First-principles data

Within HISS, Sn on Ga's site next to a vacancy of O in beta-Ga2O3 (C2/m) (on the Ga site with 6 O neighbours at a mean 2.00 Å and the O site with 4 Ga neighbours at a mean 2.01 Å, net spin 1 μB at charge +2 and 0 μB at charge +1, in a metastable form at charge +2 and +1) (remark: one charge is never the lowest (negative U); the pair isn't bound at some charges; this method missed its lab check) is found to have a (2+/+) defect level above the top of the valence band of 3.21 eV and a (2+/+) defect level below the bottom of the conduction band of 2.18 eV.
Within DD-r2SCAN, a Pb_Al center in α-alumina (R3̄c) (global-minimum configuration found for each charge state) (remark: not checked against measurements) is found to have a (0/-) defect level above the top of the valence band of 5.54 eV, a pressure coefficient of ε(0/-1) − E_V of 25 meV/GPa and a pressure coefficient of the (0/-1) transition level relative to the conduction band, as depth below the CBM of 25 meV/GPa.
Lu_Hf-Lu_Hf in m-hafnium oxide (total magnetic moment 0 μB for q = 0 and 1 μB for q = -1, metastable configuration at q = -1) was studied in HISS (remark: one charge is never the lowest (negative U); this method missed its lab check), where its (0/-) defect level above the top of the valence band equals 1.99 eV and its (0/-) defect level below the bottom of the conduction band equals 4.58 eV.
Within DD-r2SCAN, Be on Si's site next to S on C's site in 4H-SiC (P63mc) (in its lowest form at each charge) (remark: not checked against measurements) is found to have a (+/0) defect level above the top of the valence band of 0.25 eV, a pressure coefficient of ε(+1/0) − E_V of -4 meV/GPa and a pressure coefficient of the (+1/0) transition level relative to the conduction band, as depth below the CBM of 7 meV/GPa.
An Arᵢ center in zinc-blende gallium phosphide was studied in hybrid DFT (HSE06) (remark: the carriers may be the host's own; a lower state may be missing; this method missed its lab check), where its (2+/0) defect level above the top of the valence band equals 0.67 eV and its (2+/0) defect level below the bottom of the conduction band equals 1.59 eV.
Within G₀W₀@r2SCAN + r2SCAN relaxation energies, Pt on Hf's site in HfZrO4 (Cmmm) (remark: spin-orbit coupling matters here, and is left out; less sure for a partly filled d or f shell; the host's gap may be too narrow; not converged with the cell's size; not checked against measurements) is found to have a (+/0) defect level above the top of the valence band of 0.88 eV and a (2-/4-) defect level above the top of the valence band of 3.97 eV.
Li on Ga's site next to S on N's site in wurtzite GaN (P63mc) (net spin 2 μB at charge +1 and 1 μB at charge 0) was studied in hybrid DFT (HSE06), where its (+/0) defect level above the top of the valence band equals 0.35 eV and its (+/0) defect level below the bottom of the conduction band equals 2.86 eV.
Vanadium replacing hafnium in hafnon (hafnium silicate) (global-minimum configuration found for each charge state) was studied in DFT (r2SCAN) (remark: not checked against measurements), where its (0/-) defect level above the top of the valence band equals 2.16 eV, its pressure coefficient of ε(0/-1) − E_V equals 32 meV/GPa and its pressure coefficient of the (0/-1) transition level relative to the conduction band, as depth below the CBM equals -7 meV/GPa.
Au on Si's site next to Ga on Si's site in diamond cubic Si (Fd-3m) (in its lowest form at each charge) was studied in hybrid DFT (HSE06) (remark: the spin is unsure), where its (+/0) defect level above the top of the valence band equals 0.21 eV, its pressure coefficient of ε(+1/0) − E_V equals 2 meV/GPa and its pressure coefficient of the (+1/0) transition level relative to the conduction band, as depth below the CBM equals -20 meV/GPa.
Within hybrid DFT (HSE06), La on Ca's site next to Na on Ca's site in CaF2 (Fm-3m) (in its lowest form at each charge) (remark: not checked against measurements) is found to have a (+/0) defect level above the top of the valence band of 0.81 eV, a pressure coefficient of ε(+1/0) − E_V of -11 meV/GPa and a pressure coefficient of the (+1/0) transition level relative to the conduction band, as depth below the CBM of 87 meV/GPa.
Nb_Zr-Ga_Zr in monoclinic zirconia (P2₁/c) (global-minimum configuration found for each charge state) was studied in DD-r2SCAN (remark: its two charges lie on unlike sites or axes; not checked against measurements), where its (0/-) defect level above the top of the valence band equals 4.47 eV, its pressure coefficient of ε(0/-1) − E_V equals 20 meV/GPa and its pressure coefficient of the (0/-1) transition level relative to the conduction band, as depth below the CBM equals -18 meV/GPa.
Within hybrid DFT (HSE06), Ge_Al-Ge_Al in wurtzite aluminum nitride (global-minimum configuration found for each charge state) (remark: the pair may not be bound; not checked against measurements) is found to have a (2+/0) defect level above the top of the valence band of 4.15 eV, a pressure coefficient of ε(+2/0) − E_V of 22 meV/GPa and a pressure coefficient of the (+2/0) transition level relative to the conduction band, as depth below the CBM of 21 meV/GPa.
Within G₀W₀@r2SCAN + r2SCAN relaxation energies, a Tiᵢ center in cubic scandium oxide (Ia3̄) (remark: a lower state may be missing; less sure for a partly filled d or f shell; a charge may not be stable; the host's gap may be too narrow; a doubtful quasiparticle; not converged with the cell's size; not checked against measurements) is found to have a (-/2-) defect level above the top of the valence band of 6.05 eV.
A Pdᵢ center in α-tellurium dioxide was studied in r2SCAN with HSE06 band edges (remark: a lower state may be missing; less sure for a partly filled d or f shell; an unsure finite-size correction; a charge may not be stable; the host's gap may be too narrow), where its (4+/3+) defect level above the top of the valence band equals 0.51 eV, its (4+/3+) defect level below the bottom of the conduction band equals 3.66 eV, its (3+/2+) defect level above the top of the valence band equals 0.56 eV and its (3+/2+) defect level below the bottom of the conduction band equals 3.60 eV.
A Cr_Al center in ordered Ga₀.₇₅Al₀.₂₅P (P4̄3m) (ordered alloy) was studied in DD-RSH-CAM (remark: less sure for a partly filled d or f shell; this method missed its lab check), where its (+/0) defect level above the top of the valence band equals 0.13 eV, its (+/0) defect level below the bottom of the conduction band equals 2.25 eV, its (0/-) defect level above the top of the valence band equals 0.98 eV and its (0/-) defect level below the bottom of the conduction band equals 1.40 eV.
Sn_In-Mg_In in c-indium oxide (global-minimum configuration found for each charge state) was studied in DFT (r2SCAN) (remark: one charge would lose its carrier to a band; not checked against measurements), where its (+/0) defect level above the top of the valence band equals -0.03 eV, its pressure coefficient of ε(+1/0) − E_V equals -1 meV/GPa and its pressure coefficient of the (+1/0) transition level relative to the conduction band, as depth below the CBM equals 35 meV/GPa.
V_In-Sn_Ga in IGZO (P2/m) (cations ordered, In site, first shell of 6 O with mean distance 2.19 Å, m_tot = 2 μB at q = +2 and 1 μB at q = +1) was studied in DFT (r2SCAN) (remark: the same atoms are lower as another defect; one charge would lose its carrier to a band; this method missed its lab check), where its (2+/+) defect level above the top of the valence band equals -0.10 eV and its (2+/+) defect level below the bottom of the conduction band equals 1.89 eV.
A Ce_Zn center in ordered ZnSe₀.₂₅S₀.₇₅ (P4̄3m) (ordered alloy) was studied in DD-RSH-CAM (remark: less sure for a partly filled d or f shell; a charge may not be stable; not checked against measurements), where its (+/0) defect level above the top of the valence band equals 3.56 eV, its (+/0) defect level below the bottom of the conduction band equals 0.15 eV, its (0/-) defect level above the top of the valence band equals 3.58 eV and its (0/-) defect level below the bottom of the conduction band equals 0.13 eV.
An Ag_Li center in LiNbO3-type lithium tantalate was studied in hybrid DFT (HSE06) (remark: less sure for a partly filled d or f shell; a charge may not be stable; the host's gap is unsure), where its (+/0) defect level above the top of the valence band equals 1.66 eV and its (+/0) defect level below the bottom of the conduction band equals 3.76 eV.